Calculated properties

At the PET-MAD-S 1.6 (machine-learned potential) level, BeGeAs2 (11-20) [R3m] (film thickness 5.7 Å) shows a surface energy of 0.88 J/m2.

At the revPBE+D3 level, the (11-20) surface of GaAlP2 [P3m1] (9.7 Å film) (remark: doubtful: it includes the strain energy of another functional's geometry) shows a surface energy of 0.96 J/m2.

According to PBEsol, In2AlSb3 (11-20) [P3m1] (film thickness 9.1 Å) has a surface energy of 0.46 J/m2.

According to PBEsol, CuNbO3 (11-20) [R-3c] (film thickness 7.7 Å) has a surface energy of 0.93 J/m2.

At the PBE level, ordered AlP0.2As0.6Sb0.2 (11-20) [R3m] (film thickness 8.2 Å) shows a surface energy of 0.61 J/m2.

According to LDA, ordered Mg0.5Zn0.5O (110) [P4/mmm] (film thickness 6.3 Å) has a surface energy of 1.02 J/m2.

According to PET-OMAD-S (machine-learned potential), CSi3 (11-20) [P3m1] (film thickness 5.1 Å) has a surface energy of 1.01 J/m2.

According to PBE, ordered W0.75Mo0.25Si2 (010) [Immm] (film thickness 7.9 Å) has a surface energy of 2.40 J/m2.